Calculated properties

At the HSE06 level, near-interface O vacancy in SiO$_2$/Si(001) (0.0 Å into the Si from interface 1, total charge 0, reaction: Si-Si + H2 → Si-H + H-Si) (remark: one path at one site in one model; the reactants have a lower arrangement; the products have a lower arrangement; not checked against measurements) shows a reaction energy (final less initial state) of -0.14 eV.